Compound & Symmetry & System & Method & Remark & Surface energy per unit area [J/m²] & experiment \\
\hline
tetragonal Cu3Fe (110) & #123 & 5.4 Å slab & SevenNet-l3i5 (machine-learned potential) & - & 1.7 & - \\
cubic molybdenum (110) & #229 & 6.7 Å slab & PW91 & doubtful: it includes the strain energy of another functional's geometry & 2.9 & Mo (Im-3m): mean surface energy 2.6 J/m² \\
orthorhombic dinickel germanide (001) & - & 7.3 Å slab & DFT-PBE & - & 1.5 & - \\
rhombohedral RbCs3Br2I2 (10-10) & #166 & 6.0 Å slab & PET-MAD-S 1.6 (machine-learned potential) & - & 0.2 & - \\
SnSiO4 & Cmmm & (010) surface, 9.8 Å film & DFT-PBE & - & 1.1 & - \\
AlCu & P-6m2 & (11-20) surface, 5.5 Å film & PET-OMAD-S (machine-learned potential) & - & 1.3 & - \\
tetragonal Ru2SrAs2 (100) & #139 & 6.3 Å slab & MACE-MPA-0 (machine-learned potential) & - & 1.3 & - \\
cubic OsCa2H6 (111) & #225 & 16.5 Å slab & PET-MAD-S 1.6 (machine-learned potential) & - & 0.6 & - \\
orthorhombic Ga4InAs5 (100) & #44 & 8.3 Å slab & DFT (LDA) & - & 0.8 & - \\
hcp elemental lead (10-10) & - & 9.0 Å slab & DFT-r2SCAN & - & 0.4 & Pb (fcc, Fm-3m): mean surface energy 0.61 J/m² (best value, extrapolated to 0 K) \\
orthorhombic Cu2Ni (100) & #71 & 5.0 Å slab & DFT-PBE & doubtful: it includes the strain energy of another functional's geometry & 1.8 & - \\
orthorhombic PtTiSiGe (100) & #31 & 5.5 Å slab & DFT (LDA) & doubtful: it includes the strain energy of another functional's geometry & 1.9 & - \\